First-principles data

When a complex of Al-site Be and Al-site Y (Be_Al–Y_Al) in aluminum nitride (charge 0, spin 1/2, about C1 symmetry, nucleus: Al with 4 N at 1.88 to 1.90 Å, 4.37 Å from the atom with the most spin) is calculated with DD-PBE0 on HSE06 geometries (remark: the isotropic part lacks core polarization), the ²⁷Al isotropic hyperfine coupling constant is 15.8 MHz and the ²⁷Al anisotropic hyperfine constant b (A∥ = a + 2b) is 3.98 MHz. We ran DFT-HSE06 on Al-site Mo (Mo_Al) in alpha-aluminum oxide (charge -1, spin 1, about C3 symmetry, nucleus: Al with 6 O at 1.88 to 2.00 Å, 2.53 Å from the atom with the most spin) (remark: the isotropic part lacks core polarization) and found that its ²⁷Al isotropic hyperfine coupling constant is -10.4 MHz and its ²⁷Al anisotropic hyperfine constant b (A∥ = a + 2b) is 0.37 MHz.